Calculated properties

According to r²SCAN-D4/SMD//B3LYP-D4, the aqueous Ge(OH)2F-OGe(OH)3 + H3PO4 reaction (Ge–O cleavage, GeO2 cluster model) (plus 3 explicit H2O, etchant conc. 1 M, proceeding associatively) (remark: this method missed its lab check) has a Gibbs energy change ΔG for forming the prereaction complex from the separated reactants at 25 °C of -9.8 kJ mol⁻¹, an activation free energy from the separated reactants to the first transition state (Ge–O bond formation) at 25 °C of -1.7 kJ mol⁻¹, a ΔG for forming the first intermediate, an adduct, from the separate reactants at 25 °C of -23.7 kJ mol⁻¹, a free energy of the hydrogen-transfer transition state TS2 with respect to the isolated reactants at 25 °C of -3.8 kJ mol⁻¹, a Gibbs energy ΔG of the 2nd intermediate (addition complex) relative to the infinitely separated reactants at 25 °C of -6.8 kJ mol⁻¹ and a G_rel of the 3rd TS (Ge-O bond-breaking step, T = 25 °C, zero at isolated reactants) of 21.2 kJ mol⁻¹.
According to r²SCAN+rVV10, 1,3-dimethylimidazol-2-ylidene adsorbed on bare α-MoO3(010) (intact molecule, surface coverage 0.77 nm^-2) has an E_slab+ads − E_slab − E_ads,free of -2.71 eV.
At the r²SCAN+rVV10//rev-vdW-DF2 level, Cu(acac)2 adsorbed on Al-terminated θ-CuAl2(001) precovered with 5.5 CH3 per nm² (1.83 nm² cell, acac: acetylacetonate) (remark: the same calculation in rev-vdW-DF2 missed its lab check on clean surfaces; a bond is so stretched that an adsorbate may be little more than its pieces; the layer rearranges into a higher form than its reference, and a lower one may exist; it may split as it lands) shows a ΔE_ads relative to the clean surface (positive = weaker adsorption) of 0.78 eV.
According to PBE0-D3(BJ)/SMD//B3LYP-D4 with 12 explicit outer waters, the aqueous equilibrium [In(C3H4N2)(H2O)5]³⁺ + C3H4N2 ⇌ [In(C3H4N2)2(H2O)4]³⁺ + H2O (ligand, in any protonation state: pyrazole) (remark: the same calculation in ωB97M-V/SMD missed its lab check; the method's mean absolute error on like measurements is 2.2 log units) has a log K for binding at 25 °C of 2.1.
According to PBE0-D3(BJ)/SMD//B3LYP-D4, H2SO4-promoted Si–N hydrolysis of the silicon nitride model cluster Si(NH2)2F-NHSiH3 in water (3 extra explicit H2O, [preassociated etchant] = 1 M, associative mechanism) (remark: this method missed its lab check) has a Gibbs free energy of intermediate 7 (adduct) relative to the separated reactants at 25 °C of -91.2 kJ mol⁻¹, a Gibbs energy of the eighth intermediate relative to the separated reactants (adduct, 25 °C) of -98.9 kJ/mol, a Gibbs energy of the ninth transition state relative to the separated reactants (Si-N breaks, 25 °C) of -78.4 kJ/mol and a ΔG of the product complex vs. separated reactants (25 °C) of -120.7 kJ mol⁻¹.
According to RPBE//rev-vdW-DF2, the reaction C2H4* → 2 CH2* on Si-terminated Mo3Si(110) has a forward activation barrier from the adsorbed reactant of 1.02 eV and a saddle-point energy with respect to the gaseous reactant of 0.87 eV.
At the r²SCAN on r²SCAN+rVV10 geometries level, the reaction Si-OH + HCl → Si-Cl + H2O of one molecule with one Si-OH bond in amorphous SiO2 (OH/Si = 1/6, modeled as Si36O75H6) (at one 1.62 Å bond selected for a low transition-state energy, attacked Si coordinated by 4 O, leaving O by 1 H and 1 Si, Si–O–H angle 118°) (remark: the same calculation in r2SCAN+rVV10 missed its lab check on reaction energies; the glass is a bond-switching model) shows a reaction energy (relative to the gas-phase molecule and pristine glass, by-product in the gas phase, negative if exothermic) of 0.22 eV.
At the LDA level, P21/c-phase ZrO2 with 6.25% of cation sites Al, 3.12% of cation sites Si and 1.56% of O sites vacant to compensate charge (stress-free, Zr29Al2SiO63 SQS supercell, one configuration) shows a mean static dielectric constant at fixed strain of 18.7, a minimum principal static dielectric constant (clamped, constant strain) of 16.5, an intermediate principal low-frequency dielectric constant at constant strain, ionic plus electronic of 18.6 and a greatest principal value of the static relative permittivity tensor at zero strain change of 21.0.
According to HSE, a H–vacancy defect pair (H_i–V_O) in ordered Hf0.5Zr0.5O2 [Pc] (alloy with ordered site occupancies, energetically preferred defect structure taken separately for each charge) (remark: not checked against measurements) has an E(2-/3-) - E_VBM of 5.40 eV, a dε(-2/-3)/dP, referenced to the VBM of 11 meV/GPa and a d[EC − ε(-2/-3)]/dP of 0 meV/GPa.
At the r²SCAN with HSE06 band edges level, Ge on Hf's site in HfSiO4 [I41/amd] (in the growth that favours it most, with chemical potentials relative to the elements of -3.25 eV for Ge and -9.45 eV for Hf) (remark: not checked against measurements) shows an E_f(q = +2, EF = E_VBM) of 1.92 eV, an E_f(q = 0, EF = E_VBM) of 2.84 eV, an E_f(q = -1, EF = E_VBM) of 6.77 eV, an E_f(q = -2, EF = E_VBM) of 10.60 eV and a defect formation energy with EF halfway between the VBM and CBM of 2.84 eV.
According to LDA, B-doped layered hexagonal GaN (8.33% of cation sites, layers held flat) (pinned to the wurtzite polymorph's (0001) surface mesh, biaxial in-plane strain of +3%, cation disorder from a single Ga44B4N48 SQS) (remark: not checked against measurements) has a lattice parameter a of 3.194 Å and a c lattice parameter of 4.869 Å.
At the optB88-vdW//rev-vdW-DF2 level, the reaction Mo(N(CH3)2)2* + H* → Mo(N(CH3)2)* + HN(CH3)2* on Mo(110) (remark: the same calculation in rev-vdW-DF2 missed its lab check; the saddle is only one stage's, and another may be higher; DFT didn't follow the whole path) shows an activation barrier with respect to the separately adsorbed reactants of 1.71 eV.
According to LAK on r²SCAN geometries, an O atom (bonded to 1 In, 1 Ga and 1 Zn; 2.48 Å from the defect) at interstitial H (charge +1; as a hydroxyl; nearest metals Zn at 2.2 Å, Zn at 2.4 Å, Zn at 2.7 Å, In at 2.7 Å and In at 2.9 Å) in am-InGaZnO4 (remark: such values missed their lab check; a learned potential made the glass) has a ¹⁷O C_Q of 4.38 MHz.
According to PBE0-D3(BJ), gaseous Ru(tBu-amd)2(CO)2 (tBu-amd: N,N'-di-tert-butylacetamidinato) has a magnitude of the dipole moment of 2.65 D, a highest occupied molecular orbital (HOMO) energy of -5.44 eV, a computed ΔE_HOMO-LUMO of 5.08 eV, a zero-point energy (ZPE) of 1629.2 kJ mol⁻¹, a molar entropy under standard conditions of pressure, 298 K of 861 J/(mol K) and a harmonic IR peak position of the most intense band of 2048 cm-1.
At the PW6B95-D3(BJ)//ωB97X-D3(BJ) level, the reactant complex of the gas-phase abstraction Ir(MeCp)(chd) + NH2 → Ir(cyclo[C(CH2)CHCHCHCH])(chd) + NH3 (doublet; chd: 1,3-cyclohexadiene) (remark: not checked against measurements) shows a relative enthalpy ΔH at 298 K (isolated reactants taken as zero) of -9.2 kJ mol⁻¹.
According to rev-vdW-DF2, the reaction CN* → C* + N* on Ir(111) precovered with 7.8 CH per nm² (cell cross-section 1.03 nm^2) (remark: this method missed its lab check on clean surfaces' barriers; the barrier may be too high, as the path starts above the reactants' lowest state) has a forward activation barrier from the adsorbed reactant of 3.01 eV, an ETS − E(separately adsorbed products) of 1.85 eV and a change in transition-state energy from the clean surface, with both energies relative to the gas of 1.40 eV.